Q: What does r2SCAN+D4 give for CaIn2O4 (space group Cmcm) (+1.5% biaxial strain in the (100) plane, other dimensions held)?
A: The strain energy Es is 6.534 meV per atom and the average of the two in-plane principal stresses (tension taken as positive) is 5.379 GPa.